DFT results

We ran r²SCAN-L on a substitutional lead impurity at the aluminum site (site 9 of 9) in PtAgCuAl9 in P4mm (site fraction 1/36) and found that its density of states within about 0.4 eV of the Fermi level is 0.311 states/eV per atom.
We ran r²SCAN+rVV10 on a substitutional zirconium impurity at the gallium site in wolframite-type gallium tantalate (site fraction 1/4) and found that its substitution energy is -2.71 eV.
When a (100)-oriented surface of SnHgS2 in P-1 (7.5 Å thick) is calculated with r²SCAN, the work function is 5.01 eV.
We ran HSE on a substitutional silicon impurity at the aluminum site in La4AgZn2Al in R-3m (site fraction 1/4) and found that its density of states within about 0.4 eV of the Fermi level is 0.771 states/eV per atom.
We ran r²SCAN on a (10-10)-oriented surface of CrIr2 in P-62m (18.5 Å thick) and found that its magnetic moment is 0.41 μB per atom.
When DyNi2Si2 in I4/mmm is calculated with HSE, the calculated band gap is 0.00 eV.
We ran r²SCAN on TiMo2 in I4/mmm and found that its volume is 15.7 Å³ per atom.
We ran rev-vdW-DF2 on a substitutional nitrogen impurity at the sulfur site (site 1 of 3) in ordered ScSbS1.5Se1.5 in R3m (site fraction 1/12) and found that its calculated widest gap near the Fermi level is 1.063 eV and its calculated gap between filled and empty levels is 0.000 eV.